First-principles data

cubic CaZrF6 (space group Fm-3m), (001) surface, 4.3 Å film by LDA => ionization potential 8.75 eV